## Ag11CuSn4 (#25), (001) in-plane biaxial strain of -1.2%
DFT-PBE results
remark: doubtful: the k-mesh, or the interpolation on it, may be too coarse
density of states within about 0.4 eV of the Fermi level: 0.263 states/eV per atom

## Mo3ReS8 (#187), under 2 GPa
PBE+D3(BJ) results
density of states within about 0.4 eV of the Fermi level: 0.250 states/eV per atom